Crystal & Symmetry & Functional & Result \\
\hline
Pd₆In₂Sb & P6̄2m, no. 189 & r2SCAN & ε″ (interband, 3 eV) 9.0; ε″ (interband, 5 eV) 5.7 \\
Sc₄MgAg₃ & Pmmm, no. 47 & r2SCAN & ε″ (interband, 3 eV) 8.1; ε″ (interband, 5 eV) 6.1 \\
PtGe₄ & P4/nbm, no. 125 & r2SCAN & ε″ (interband, 0.5 eV) 105; ε″ (interband, 0.75 eV) 75; ε″ (interband, 1 eV) 46; ε″ (interband, 1.25 eV) 46; ε″ (interband, 1.5 eV) 42; ε″ (interband, 2 eV) 35 \\
Zn₂GaAl₅ & Cmcm, no. 63 & r2SCAN & ε″ (interband, 0.5 eV) 217; ε″ (interband, 0.75 eV) 130; ε″ (interband, 1 eV) 67; ε″ (interband, 1.25 eV) 46; ε″ (interband, 1.5 eV) 34; ε″ (interband, 2 eV) 32 \\
TiWRe & Cmcm, no. 63 & r2SCAN & ε″ (interband, 3 eV) 22; ε″ (interband, 5 eV) 21 \\
FeCoNiAl & F4̄3m, no. 216 & r2SCAN & ε″ (interband, 0.5 eV) 11; ε″ (interband, 0.75 eV) 2.8; ε″ (interband, 1 eV) 0.74; ε″ (interband, 1.25 eV) 2.6; ε″ (interband, 1.5 eV) 9.2; ε″ (interband, 2 eV) 18 \\
Ba₃Pd₂Sb₃ & Cmcm, no. 63 & r2SCAN+rVV10 & ε″ (interband, 3 eV) 8.4; ε″ (interband, 5 eV) 6.7 \\
Y₅Ru₃ & I4/mcm, no. 140 & r2SCAN & ε″ (interband, 3 eV) 17; ε″ (interband, 5 eV) 5.1 \\
BaPdAuGaSn & P4/nmm, no. 129 & r2SCAN & ε″ (interband, 0.5 eV) 36; ε″ (interband, 0.75 eV) 30; ε″ (interband, 1 eV) 44; ε″ (interband, 1.25 eV) 40; ε″ (interband, 1.5 eV) 21; ε″ (interband, 2 eV) 14 \\
SnBi₃ & R3̄m, no. 166 & r2SCAN+rVV10 & ε″ (interband, 3 eV) 6.1; ε″ (interband, 5 eV) 2.8 \\
ScHfZrRh & P4mm, no. 99 & r2SCAN & ε″ (interband, 3 eV) 12; ε″ (interband, 5 eV) 9.3 \\
HfTiAs₂ & P6̄m2, no. 187 & r2SCAN & ε″ (interband, 3 eV) 13; ε″ (interband, 5 eV) 9.0 \\